At the ωB97X-D3(BJ) level, the transition structure for the gas-phase conversion of Al(CH₃)₃ and HOSiH₂OSiH₂OH into Al(OSiH₂OSiH₂OH)(CH₃)₂ and CH₄ (singlet path; path: direct proton transfer from the second OH; second reactant: a molecular model of a pair of neighbouring silanols; surface modeled: silica) shows an Al-O distance (forming bond) of 1.89 Å, a Mayer bond index for the forming Al-O bond of 0.58, a H-C distance (forming bond) of 2.44 Å, a Mayer bond index for the forming H-C bond of 0.04, a H-O distance (forming bond) of 3.09 Å and a Mayer bond index for the forming H-O bond of 0.00.
According to ωB97X-D3(BJ), the reactant complex of the gas-phase ligand exchange Ni(acac)2 + Al(CH3)2Cl → Ni(acac)Cl + Al(acac)(CH3)2 (triplet; acac: acetylacetonate) has an Al–O separation for the bond created by the reaction of 1.86 Å and an Al-O Mayer bond order (bond formed by the reaction) of 0.54.